Within DFT-r2SCAN, GdNi$_3$ [R-3m] is found to have a G of 59 GPa and a Young's modulus of 154 GPa.